DFT results

At the HSE level, Ni3V(100) surface in Pmmn (t_film = 4.0 Å) shows a density of states within about 0.2 eV of the Fermi level of 0.575 states/eV per atom.
At the HISS level, Zr2N2Te(11-20) surface in P6_3/mmc (t_film = 3.7 Å) shows a calculated band gap of 1.89 eV.
At the GGA-PBEsol level, the (100) surface of ScTiTaO6 in P42nm (4.7 Å film) shows a surface energy of 0.97 J/m2.
According to PET-MAD-S 1.6 (machine-learned potential), MoHfSb4(010) surface in Cm (t_film = 7.2 Å) has a surface energy of 1.24 J/m2.
At the PET-MAD-S 1.6 (machine-learned potential) level, In3Te2 in R-3m shows an elastic constant C44 of 19.43 GPa, a Poisson's ratio (Hill average) of 0.273, a longitudinal speed of sound in a polycrystal of 2.856 km/s, a transverse speed of sound in a polycrystal of 1.596 km/s and an elastic Debye temperature of 169.0 K.
According to PET-OMAD-S (machine-learned potential), CsSnSbBr6 in P312 has a formation energy of -1.06 eV/atom.
At the LDA level, Zn2Au3Ti in P4/mmm shows a density of states within about 0.2 eV of the Fermi level of 0.697 states/eV per atom and a largest spin moment on one atom of 0.001 μB.
At the MS1 level, a neutral Zn-on-Mg antisite (site 1 of 3) in Mg5ZnO6 in P4/mmm (48-atom cell, from the pure elements) (remark: doubtful: it includes the strain energy of another functional's geometry) shows a formation energy of 3.07 eV.
According to r²SCAN, Cu3Fr3Sb2 in R-3m has a bulk modulus of 18 GPa.
At the GGA-PBEsol level, the Au(Pd) defect (site 2 of 3) in Pd4Lu3 in R-3 (substitution level 1/16) shows a substitution energy of 0.25 eV.
According to r²SCAN, a neutral Br vacancy (site 1 of 2) in CsCuBr3 in I4/mmm (30-atom cell, from the pure elements) has a formation energy of 1.41 eV.
At the r2SCAN+rVV10 level, the Pb(Ge) defect in rutile GeO2 (dopant: Pb, 6.25%) shows a calculated widest gap near the Fermi level of 2.114 eV and a calculated gap between filled and empty levels of 2.114 eV. Experimentally, undoped GeO2 (rutile, P42/mnm) has a band gap of 4.6 eV.